Computed values

## Sr3Ca4Zn in P4/mmm, (110) surface, 13.7 Å film
r2SCAN results
mean distance to the nearest neighbour: 3.663 Å
distance between the film's outermost nuclei: 11.96 Å
shortest distance between two atoms: 3.081 Å

## Ti2Ag3 in P4/nmm, (100) surface, 6.7 Å film
HSE06 results
net magnetic moment: 0.60 μB per atom

## tetragonal Ni3Sb in I4/mmm, tetragonal, neutral vacancy on the Sb sublattice (V_Sb), 32-atom host supercell
r²SCAN+SOC results
density of states within about 0.4 eV of the Fermi level: 1.119 states/eV per atom

## rhombohedral MoV4 (0001) in R-3m, rhombohedral, 8.7 Å thick
HSE12s results
work function: 3.81 eV

## Ga2Sn2Bi in P4/mbm, (100) surface, 8.5 Å film
PBEsol results
work function: 4.27 eV

## tetragonal SnPtRhSc in I-4m2, tetragonal, Co on the Rh site (Co_Rh), site fraction 1/8
r2SCAN results
density of states within about 0.4 eV of the Fermi level: 0.440 states/eV per atom
spin polarisation near the Fermi level: 4.56 %
net spin moment of the cell: 1.773 μB
largest spin moment on one atom: 1.659 μB

## rhombohedral NiPd3Sb8 (0001) in R-3, rhombohedral, 7.4 Å thick
LDA results
remark: doubtful: it includes the strain energy of another functional's geometry
surface energy: 1.14 J/m²

## rhombohedral GaSc3O6 in R-3, rhombohedral, Ge on the Ga site (Ge_Ga) (site 1 of 2), site fraction 1/4
r²SCAN+rVV10 results
substitution energy: 3.03 eV

## monoclinic V2Ta3C5 (100) in C2/m, monoclinic, 17.7 Å thick
PET-OMAD-S (machine-learned potential) results
surface energy: 3.52 J/m²

## monoclinic ordered Si0.5Ge0.25Sn0.25 (100) in P2/m, monoclinic, 20.0 Å layer with hydrogen surface passivation
PBEsol results
ionization potential: 3.94 eV

## Rh2Ir, (001) thin film, t ≈ 11 Å, outermost Ir atoms replaced with Pt
LDA results
work function: 5.53 eV

## Ta5Ru in P4/mmm, (110) surface, 9.1 Å film
rev-vdW-DF2 results
remark: doubtful: it includes the strain energy of another functional's geometry
surface energy: 2.90 J/m²